According to r2SCAN+rVV10, rhombohedral NiAu2Bi4 (R-3m) has a calculated density of 12.3 g/cm³.